First-principles data

Task: estimate the PW6B95-D3(BJ)//ωB97X-D3(BJ) result for the HfI<sub>3</sub> + SiCl<sub>3</sub>I abstraction channel of the gas-phase HfI<sub>4</sub> + SiCl<sub>3</sub> reaction (remark: the same calculation in ωB97M-V missed its lab check on transition metals' reaction enthalpies; strong spin-orbit coupling is left out).
Answer: 298 K reaction enthalpy 55.8 kJ/mol

Q: What does r2SCAN on HSE06 geometries give for a Zr<sub>Si</sub>-F<sub>O</sub> pair in quartz (SiO<sub>2</sub>) (space group P3<sub>2</sub>21) (charge 0, spin 1/2, about C1 symmetry, nucleus: O with 2 Si at 1.61 to 1.62 Å, 3.68 Å from the atom with the most spin) (remark: this charge is never the stable one; in a test radical the isotropic part was over 25% off the all-electron value)?
A: The ¹⁷O Fermi contact term is -39.4 MHz and the anisotropic ¹⁷O hyperfine coupling constant b (A∥ = a + 2b) is -6.60 MHz.

Task: estimate the harmonic transition-state theory on optB88-vdW//rev-vdW-DF2 result for Al(N(CH<sub>3</sub>)<sub>2</sub>)2F(a) → Al(N(CH<sub>3</sub>)<sub>2</sub>)2(a) + F(a) on Al-terminated D0_23-type ZrAl<sub>3</sub>(110) (remark: the same calculation in rev-vdW-DF2 missed its lab check on barriers).
Answer: log10 k<sub>fwd</sub> (s⁻¹) at 200 °C 7.1, log10 k<sub>fwd</sub> (s⁻¹) at 300 °C 8.2, log10 k<sub>fwd</sub> (s⁻¹) at 400 °C 8.9, log10 of the reverse rate constant in s⁻¹ at 300 °C, per site at unit coverages 10.7 and reactive sticking coefficient at 300 °C (log10) 0.0

Task: estimate the PBEsol on rescaled r2SCAN geometries (VASP) result for As on B's site at the coherent twin boundary on (111) in BP (space group F-43m) (a rotation twin, charge 0) (remark: not checked against measurements).
Answer: segregation energy at the site closest to the fault plane (negative = bound) 0.170 eV and segregation energy at the lowest-energy site near the fault (negative = bound) -0.026 eV

Q: What does r2SCAN+rVV10 give for a C atom (in C9H17N2Zr; bonded to 3 H and N; one of 3 alike) of the adsorbed product of the step O-H* + ZrCp(NMe2)3 → O-Zr(C5H5)(NMe2)2* + HNMe2 on hydroxylated m-HfO<sub>2</sub>(001) at a bridging OH coverage of 7.6 nm⁻² (θ = 0.95 nm⁻²) (remark: the product may have lower forms)?
A: The length of the C–H bond is 1.09 Å, the length of the C–N bond is 1.48 Å and the height relative to the topmost heavy atom of the surface before adsorption is 2.1 Å.

Task: estimate the RPBE//rev-vdW-DF2 result for the reaction Mo(N(CH3)2)4(g) + 2 CH3CH2I(g) → Mo(s) + HN(CH3)2(g) + 2 CH2CHI(g) + 2 C2H6(g) + 2 CH2NH(g) + NH3(g) (remark: this method missed its lab check, putting depositions too far uphill).
Answer: ZPE-uncorrected reaction energy (electronic energies only) 0.98 eV, Gibbs free energy of reaction at 200 °C and 1 bar partial pressure of each gas -3.04 eV, Gibbs free energy of reaction at 300 °C and 1 bar partial pressure of each gas -3.81 eV and Gibbs free energy of reaction at 400 °C and 1 bar partial pressure of each gas -4.57 eV

Task: estimate the PBEsol on HSE06 geometries result for In on Ga's site next to Li on Ga's site in wurtzite GaN (space group P63mc) (charge -1, spin 1/2, about Cs symmetry, nucleus: Li with 4 N at 1.95 to 2.36 Å, part of the defect, 2.36 Å from the atom with the most spin).
Answer: a<sub>iso</sub>(⁷Li) -2.58 MHz, axial component b of the ⁷Li hyperfine tensor (A∥ = A<sub>iso</sub> + 2b) 1.62 MHz, ⁷Li quadrupolar coupling constant C<sub>Q</sub> -0.31 MHz and ∫(ρ↑ − ρ↓) dV over the atom's Voronoi cell 0.016 electrons

Q: What does LAK on r2SCAN geometries give for an O atom (bonded to 4 Zn; 2.77 Å from the defect) at an O vacancy holding two H (charge +2; as one H on metal and a hydroxyl; the missing O was bonded to 4 Zn; nearest metals Zn at 1.9 Å, Zn at 2.0 Å, Zn at 2.4 Å, Zn at 2.7 Å and Zn at 3.5 Å) in amorphous gallium zinc oxide with an atomic Ga:Zn ratio of 1:5 (remark: such values missed their lab check; a learned potential made the glass)?
A: The C_Q(¹⁷O) is 4.08 MHz.

Q: What does r2SCAN+rVV10 on r2SCAN geometries give for an extra Mg atom in amorphous Si4O5N2 (charge +2, Fermi level at mid-gap, mean over cells' lowest sites) (remark: not checked against measurements; a learned potential made the glass)?
A: The solution energy referenced to bulk Mg is 0.24 eV and the incorporation energy relative to an isolated Mg atom is -1.57 eV.

Q: What does HSE06 (partly with r2SCAN force constants) + T-matrix and Boltzmann transport give for a vanadium-for-Zn substitution in ZnO (1 × 10^20 defects per cm^3, each with charge +1 and 2 unpaired electrons, no phonon scattering by free carriers) (remark: the same calculation in r2SCAN missed its lab check on dopants that give free carriers; the defect's scattering is probably a little low; leaves out scattering by the defect's spin or reorientation; the longest shear waves are probably too slow)?
A: The average rate of phonon scattering by defects at 0.5 THz is 0.0094 ns⁻¹ and the average rate of phonon scattering by defects at 1 THz is 0.099 ns⁻¹.

Q: What does HSE06-D3(BJ)//r2SCAN+rVV10 give for the reaction Ga* + F* + CH3OH(g) → Ga(OCH3)* + HF(g) at the added Ga atom (originally bonded to 6 F) on GaF<sub>3</sub>(01-12) carrying one additional GaF<sub>3</sub> formula unit (A = 2.01 nm² per surface cell) (remark: not checked against measurements; a state may be metastable)?
A: The ΔE of ligand uptake is -0.42 eV.

Q: What does HSE06 hybrid DFT give for Rh on Be's site in wurtzite BeO (space group P63mc) (with the pure elements as reservoirs) (remark: a hybrid suits this metal reservoir poorly; not checked against measurements)?
A: The midgap formation energy is 8.40 eV, the q minimizing the formation energy E<sub>f</sub>(q) at E<sub>F</sub> = E<sub>g</sub>/2 above the VBM is 0.00 e, the formation energy at the VBM for charge state +3 is 3.72 eV, the formation energy at the VBM for charge state +2 is 3.88 eV, the formation energy at the VBM for charge state +1 is 5.33 eV and the formation energy at the VBM for charge state 0 is 8.40 eV.

Task: estimate the TASK result for N on O's site near the interface of amorphous HfO2 on amorphous InGa3Zn2O8 (2.3 Å into the amorphous InGa3Zn2O8 from interface 1, at a site bonded to 2 Ga + 1 In) (remark: one site in one model; a metastable level in HSE06; includes a wider rearrangement of the stack; not converged with the cell's size; its depth differs with its charge; the same calculation in HSE06 missed its lab check).
Answer: (+4/+3) charge transition level above the VBM of amorphous InGa<sub>3</sub>Zn<sub>2</sub>O<sub>8</sub> 1.49 eV and (+4/0) charge transition level above the VBM of amorphous InGa<sub>3</sub>Zn<sub>2</sub>O<sub>8</sub> 1.34 eV

Task: estimate the TASK on r2SCAN+rVV10 geometries result for Re-doped 2H-MoTe<sub>2</sub> (P63/mmc) with 3.12% of Mo sites substituted (4.1×10²⁰ cm⁻³) (no SOC, bulk layered, periodic neutral dopants at the undoped r2SCAN+rVV10 lattice constants, mm2 site) (remark: not checked against measurements; another form is close in energy, and other methods may prefer it; one dopant per cell can't show mixed charge states).
Answer: free-carrier-to-dopant ratio n<sub>free</sub>/N<sub>dop</sub> (carriers in host bands) 0.00

Task: estimate the r2SCAN+rVV10 result for a neutral Pb atom on Si's site in strained Si(001)-2x1:H (+1.5% in-plane, negative for compression) (lateral cell area of 2.44 nm²) (remark: this method missed its lab check).
Answer: layer-9-to-top-layer segregation energy, negative values favour segregation -0.06 eV, E<sub>seg</sub>(9→2), negative = favourable -0.27 eV, energy change on moving the atom from the ninth to the third layer, between dimer rows -0.36 eV, layer-9-to-layer-3 segregation energy, beneath-dimer-row position, negative values favour segregation 0.12 eV, energy of the atom in the fourth layer between the dimer rows relative to the ninth layer -0.27 eV and energy change on moving the atom from the ninth to the fourth layer, beneath a dimer row 0.21 eV

Q: What does r2SCAN+rVV10 give for a single adatom of Al at a step of type A (square microfacet) on Ir(111)?
A: The energy at the lower step edge relative to the terrace is -1.469 eV.

Task: estimate the r2SCAN meta-GGA result for C segregant at the N-terminated Ir(111)/WC-type TaN(0001) coincidence interface (most favorable segregation site, 1 solute per 1.02 nm², supercell with 16:13 surface cells, rotation angle 13.9°, in-plane strains in TaN of 2.7% and 2.7%) (remark: an idealized interface, with no sites tried inside the TaN).
Answer: shortest C-N distance from the solute 1.26 Å, C solute charge from Bader analysis 0.64 e and Voronoi volume of the C solute 15.5 Å3

Task: estimate the harmonic transition-state theory on optB88-vdW//rev-vdW-DF2 result for the reaction Rh(acac)(cod)* → Rh(cyclo[CH2CH2CHCHCH2CHCHCH])(acac)* + H* on Rh(211) precovered with 7.9 NH per nm² (1.78 nm² cell, acac: acetylacetonate, cod: 1,5-cyclooctadiene) (remark: the same calculation in rev-vdW-DF2 missed its lab check on clean surfaces' barriers; the surface itself rearranges; may be too fast, as any rise to the separated fragments isn't counted).
Answer: log10 k<sub>fwd</sub> (s⁻¹) at 200 °C -1.1, log10 k<sub>fwd</sub> (s⁻¹) at 300 °C 1.3 and log10 k<sub>fwd</sub> (s⁻¹) at 400 °C 3.0

Q: What does DD-PBE0 on HSE06 geometries give for a Mg<sub>Si</sub>-Cl<sub>C</sub> pair in 4H-SiC (4H polytype, charge 0, spin 1/2, on the hexagonal site of C and the quasi-cubic site of Si, about C1 symmetry, nucleus: Cl with 3 Si at 2.21 to 2.47 Å and 1 Mg at 2.32 Å, part of the defect, 2.47 Å from the atom with the most spin) (remark: the isotropic part lacks core polarization)?
A: The isotropic part of the ³⁵Cl hyperfine interaction is 52.4 MHz and the anisotropic ³⁵Cl hyperfine parameter b (A∥ = a + 2b) is 1.59 MHz.

Q: What does HSE06 on r2SCAN geometries give for MgZnO2 (Pmc21) with In on 6.25% of the Mg sites (1.3×10²¹ cm⁻³) (ordered alloy, periodic array of neutral dopants, at the undoped r2SCAN lattice, no spin-orbit coupling) (remark: not checked against measurements)?
A: The rms electron–impurity matrix element times supercell volume at momentum transfer 0.74 Å⁻¹, 1.26 eV from the band edge is 220 eV Å³.

Task: estimate the r2SCAN meta-GGA result for interstitial O at the (11-21)[1-100] symmetric tilt grain boundary in hcp Ti (one O atom per 0.25 nm² of boundary, pulled along its normal at 0 K with the lateral lattice held, 36-site bicrystal 5.1 Å across at its narrowest with boundaries 13 Å apart) (remark: not checked against measurements; a lower structure of the boundary may exist; the cell's two boundaries interact; the boundary hardly binds this guest, so it's unlikely to reach this coverage; the boundary with O gave way in part first, so it may depend much on the loading steps; the boundary with O has a lower magnetic state at its highest stress; too small to tell from the scatter between runs).
Answer: change in ideal tensile strength relative to the clean grain boundary -4.1 %

Q: What does HSE06 hybrid DFT give for interstitial H in the near-interface region of the HfO<sub>2</sub>/GaN(0001) system (4.6 Å inside the amorphous HfO<sub>2</sub> from interface 2, where it meets the N face (000-1) of GaN, charge +1 geometry bonded to 1 O, charge -1 geometry bonded to 3 Hf) (remark: one site in one model; the H stays a proton, with its electrons on the stack's own atoms; this method missed its lab check)?
A: The isotropic 177Hf hyperfine splitting constant of the atom bearing the most spin density, in the 0 charge state is 77.4 MHz.

Q: What does r2SCAN meta-GGA give for an O atom (bonded to 3 In; 2.78 Å from the defect) at an O vacancy (charge +2; the missing O was bonded to 2 In and 1 Ga; nearest metals In at 2.3 Å, Ga at 2.6 Å, In at 2.8 Å, Zn at 3.0 Å and In at 3.8 Å) in amorphous InGaZnO_x (In/Ga/Zn molar ratio 4/1/1) (remark: not checked against measurements; a learned potential made the glass; without the cell's charged background, about 0.2 eV higher per unit of positive charge; with the core hole its sign may differ)?
A: The O 1s binding energy shift in the initial-state approximation, relative to the O mean in the pristine film is 0.31 eV and the O 1s binding energy shift in the initial-state approximation, relative to the same atom without the defect is 0.32 eV.

Q: What does HSE06 ΔSCF on r2SCAN+rVV10 geometries give for an O atom (bonded to O and 2 Zr of the surface) of adsorbed atomic O on clean m-ZrO<sub>2</sub>(-111) (θ = 0.75 nm⁻²) (remark: its lab check passed, but had no case like this; less sure, as electrons probably drifted into a level that the hole pulls down)?
A: The E<sub>B</sub>(O 1s) (adsorbate-free surface E<sub>vac</sub> = 0, calibrated to one experimental line) is 537.70 eV and the XPS chemical shift of O 1s from the substrate component is 2.52 eV.